Calculated properties

Formula & Space group & System & Theory & Result \\
\hline
TiVO$_{3}$ & R3c, #161 & - & r²SCAN+U & max. atomic moment 1.96 μ_B; saturation magnetisation μ_0M_s 0.00 T; energy change from FM to the most stable non-FM ordering -57.9 meV per magnetic atom \\
YNb$_{2}$O$_{6}$ & Pnma, #62 & double counting: following, bands: pbesol, kelvin: 600 & PBEsol+DMFT at 600 K, paramagnetic & DMFT gap in the paramagnetic phase 0.0 eV; mass enhancement m*/m from DFT+DMFT 1.50; Sommerfeld coefficient γ per formula unit from DMFT 27.2 mJ/(mol K²); largest screened local moment along one axis from paramagnetic DMFT 0.30 μ_B; largest single-axis instantaneous local moment from dynamical mean-field theory 1.41 μ_B \\